| formula | space group | system | theory | remark | result |
|---|---|---|---|---|---|
| gaseous Y(SiH3)3 | - | name: tris(silyl)yttrium | ωB97X-D3(BJ) | - | Hirshfeld partial charge on yttrium 0.77 e; Hirshfeld charge on each silyl ligand -0.26 e |
| hydroxylated α-Al2O3(0001), with 15.3 bridging OH per nm² | - | reaction O-AlMe(OiPr)* → O-AlMe(OH)* + MeCH=CH2 (alkene elimination; following O-H* + AlMe2(OiPr) → O-AlMe(OiPr)* + CH4; the grafted Al is bonded to one O and one OH of the surface), 1.37 nm² cell | ωB97M-V//r2SCAN+rVV10 | not checked against measurements | energy change of reaction, final state = separated products 0.84 eV; ΔE_rxn (adsorbed products, before desorption) 0.38 eV; desorption energy E_des (gaseous product) 0.45 eV |
| vacant O site near the interface of the HfO2/SiO2 stack on the (001) face of Si | - | 1.1 Å into the amorphous HfO2 from interface 2, the first interface of SiO2 with HfO2, total charge 0, reaction: the O vacancy + H2 → 2 H on its cations | DFT (r2SCAN) | one path at one site in one model; the H2 is bound to the site; a doubtful saddle; no saddle lies above both ends; not checked against measurements | E_TS relative to neutral site + H2(g) 0.70 eV |
| Zr4NiP | #124 | at the r2SCAN equilibrium geometry | PBEsol + Boltzmann transport with a constant mean free path | the same calculation in r2SCAN missed its lab check | effective carrier density derived from the magnitude of the averaged Hall coefficient at 295 K 3.10 ×10²² cm⁻³; Hall mobility per nanometre of carrier mean free path (T = 295 K) 1.13 cm² V⁻¹ s⁻¹ |
| InGaZnO4 (IGZO) | #10 | defect pair of W at the In position and an In monovacancy, Ga and Zn ordered in rows, charge +1, spin 1/2, on the In site with 6 O at a mean 2.19 Å and the In site with 6 O at a mean 2.19 Å, about C1 symmetry, nucleus: In with 6 O at 2.14 to 2.22 Å, 5.06 Å from the atom with the most spin | DD-PBE0 on HSE06 geometries | the isotropic part lacks core polarization | A_iso(¹¹⁵In) -5.34 MHz; b(¹¹⁵In) (A∥ = a + 2b) 0.28 MHz |
| amorphous Si3N4 with surface densities of 4.3 NH2 and 4.3 NH per nm² | - | reaction N-H* + MoCl5 → N-MoCl4* + HCl at a full inhibitor layer of 2,2,6,6-tetramethyl-3,5-heptanedione (enol) (bound by Hthd + NH2* → C11H19O2* + NH3; 1.7 per nm²), 1.16 nm² surface unit cell, gas-phase pressure of 10 Pa | transition-state theory on HSE06-D3(BJ)//r2SCAN+rVV10 | not checked against measurements; a higher saddle may lie on the way; from a constrained structure, not a true saddle; its edge-sharing tetrahedra may be unusually reactive; one patch of a glass that a learned potential made; the by-product is still bonded; the slab has a lower form; with estimated vibrations | log10 of the rate constant of the reverse reaction in s⁻¹ at 400 °C 11.3 |
| amorphous indium-gallium oxide (1:1 In:Ga) | - | H atom (of a hydroxyl; nearest O at 0.985 and 1.70 Å; its O has Ga at 1.91 Å (which has 5 O), Ga at 2.03 Å (5 O), In at 2.63 Å (7 O)) at interstitial H (charge -1; as a hydroxyl; nearest metals Ga at 2.5 Å, Ga at 2.5 Å, Ga at 2.5 Å, In at 2.5 Å and Ga at 3.1 Å) | DFT (r2SCAN) | such values missed their lab check, which had only other elements; a learned potential made the glass; metals trap two of the electrons, and in HSE06 such forms are almost never as stable as charge +1; includes a lasting rearrangement of the glass | C_Q(²H) 0.226 MHz; η_Q 0.07 |
| [Zn(NH3)5]²⁺ in aqueous solution | - | singlet, trigonal-bipyramidal structure | ωB97M-V/SMD//B3LYP-D4 with no outer waters | - | lowest Wiberg bond order from Zn to ammonia 0.12; highest Wiberg bond order from Zn to ammonia 0.16 |